Computed values

With DLPNO-CCSD(T)/CBS//B3LYP-D4 plus ωB97M-V/SMD solvation, we obtain for the aqueous cleavage of the Si-P bond of SiH2(OH)-PH2 (a cluster model of phosphorus-doped silicon) by F⁻ with NH4⁺ (3 more waters included explicitly, 1 mol dm⁻³ etchant with its components already associated, proceeds associatively) (remark: this method missed its lab check; in ωB97M-V/SMD it lies below a neighboring minimum, so is no barrier from that side) a ΔG‡ for H transfer via TS3 measured from the separated reactants at 25 °C of 25.3 kJ/mol.
With ωB97M-V/C-PCM//B3LYP-D4, we obtain for HF-mediated Si–N bond scission in the SiBN model cluster SiF3-NHBH2 in water (with 3 extra explicit water molecules and 1 M etchant, via an associative route) (remark: this method missed its lab check; in ωB97M-V/SMD it lies below a neighboring minimum, so is no barrier from that side) a relative Gibbs energy of TS3 (Si-N scission, 25 °C, separated reactants = 0) of 17.2 kJ/mol.
Calculations on Si-Si scission by HF(aq) (Si model cluster: Si(OH)3-SiF3) (with 3 extra explicit water molecules and 1 M etchant, via an associative route) with LC-ωPBE-D3(BJ)/SMD//B3LYP-D4 (remark: this method missed its lab check; in ωB97M-V/SMD it lies below a neighboring minimum, so is no barrier from that side) yield a ΔG‡ for H transfer via TS3 measured from the separated reactants at 25 °C of 13.0 kJ/mol.
Calculations on the aqueous oxidation of the Si-Si bond of Si(OH)-Si at a corner of a ten-atom cage cut from silicon and capped with H, as on a (111) face (a cluster model of silicon) by H2O2 with NH3 (3 further explicit waters, etchant at 1 mol/L, its parts already together, multistep oxidation) with ωB97M-V/C-PCM//B3LYP-D4 (remark: this method missed its lab check; no saddle was found, so a constrained structure stands in for it) yield a Gibbs energy of the third transition state relative to the separated reactants (Si-O forms, O-O breaks and H transfer, 25 °C) of 62.9 kJ/mol.